Formula  System  Method  Remark  Result
hydroxylated cubic bixbyite In<sub>2</sub>O<sub>3</sub>(111) with 3.4 bridging OH groups per nm²  reaction O-GaCl2* + H2O → O-GaCl(OH)* + HCl (co-reactant's ligand exchange; following O-H* + GaCl3 → O-GaCl2* + HCl; the grafted Ga is bonded to one O and one OH of the surface), lateral cell area of 1.78 nm²  transition-state theory on ωB97M-V//r2SCAN+rVV10  r2SCAN+rVV10 missed its lab check on barriers; a lower path may exist; the barrier may be largely the molecule's release from another site; the products lie above the transition state  log10 of the rate constant of crossing the barrier in s⁻¹ (from the adsorbed state, 400 °C) 4.1
otherwise H-terminated 4H-SiC(000-1) with bilayer steps  reaction BH2* → BH* + H* (decomposition of an adsorbed fragment; the group's H moves to a surface Si atom that is two bonds from its site) at two neighbouring atoms of a step's edge (Si-BH2 and bare Si), lateral cell area of 2.62 nm²  transition-state theory on r2SCAN+rVV10  this method missed its lab check on barriers; a higher saddle may lie on the way  log10 of the rate constant of crossing the barrier in s⁻¹ (1100 °C) 10.3; log10 of the rate constant of crossing the barrier in s⁻¹ (1350 °C) 10.7; log10 of the rate constant of crossing the barrier in s⁻¹ (1600 °C) 10.9
amorphous Ta<sub>2</sub>O<sub>5</sub> with 4.7 OH groups per square nanometer  reaction O-H* + AlMe2(OiPr) → O-AlMe(OiPr)* + CH4 (first ligand exchange), lateral cell area of 1.27 nm²  transition-state theory on HSE06-D3(BJ)//r2SCAN+rVV10  r2SCAN+rVV10 missed its lab check on barriers; one patch of a glass that a learned potential made  log10 of the rate constant of crossing the barrier in s⁻¹ (from the adsorbed state, 100 °C) 3.7; log10 of the rate constant of crossing the barrier in s⁻¹ (from the adsorbed state, 200 °C) 5.4; log10 of the rate constant of crossing the barrier in s⁻¹ (from the adsorbed state, 300 °C) 6.5; log10 of the rate constant of crossing the barrier in s⁻¹ (from the adsorbed state, 400 °C) 7.2
α-cristobalite SiO<sub>2</sub>(101) at a hydroxyl coverage of 4.9 nm⁻² (one OH per silanol Si)  reaction O-AlMe2* + Me2NNH2 → O-AlMe(NHNMe2)* + CH4 (co-reactant's ligand exchange; following O-H* + AlMe3 → O-AlMe2* + CH4; the grafted Al is bonded to one O and one OH of the surface), lateral cell size 1.63 nm²  transition-state theory on HSE06-D3(BJ)//r2SCAN+rVV10  r2SCAN+rVV10 missed its lab check on barriers  log10 of the rate constant of crossing the barrier in s⁻¹ (from the adsorbed state, 100 °C) 1.8; log10 of the rate constant of crossing the barrier in s⁻¹ (from the adsorbed state, 200 °C) 3.9; log10 of the rate constant of crossing the barrier in s⁻¹ (from the adsorbed state, 300 °C) 5.2; log10 of the rate constant of crossing the barrier in s⁻¹ (from the adsorbed state, 400 °C) 6.2